First-principles data

compound; symmetry; system; method; result
ordered NiIn₀.₅Ga₀.₅; Pmm2; compare: mixture; RPBE; "RPBE equilibrium volume 16.64 Å³/atom; E_form (GGA-RPBE) -0.238 eV atom⁻¹"
KLiLu₂O₄; R3m; compare: mixture; RPBE; "RPBE equilibrium volume 14.80 Å³/atom; E_form (GGA-RPBE) -2.630 eV atom⁻¹"
CuZnS₂; R3m; compare: mixture; RPBE; "RPBE equilibrium volume 19.65 Å³/atom; E_form (GGA-RPBE) -0.424 eV atom⁻¹"
HfMo3O8; P63mc; compare: mixture; RPBE; "RPBE equilibrium volume 12.60 Å³/atom; E_form (GGA-RPBE) -2.057 eV atom⁻¹"
Ba₈Fe₇GaSi₄O₂₈; P2; compare: mixture; RPBE; "RPBE equilibrium volume 16.69 Å³/atom; E_form (GGA-RPBE) -2.208 eV atom⁻¹; largest magnetic moment on any atom in GGA-RPBE 3.39 μB"
NaSrMg; P3m1; compare: mixture; RPBE; "RPBE equilibrium volume 38.00 Å³/atom; E_form (GGA-RPBE) -0.020 eV atom⁻¹"
Sc2Mg6N; P-3m1; compare: mixture; RPBE; "RPBE equilibrium volume 21.31 Å³/atom; E_form (GGA-RPBE) -0.394 eV atom⁻¹"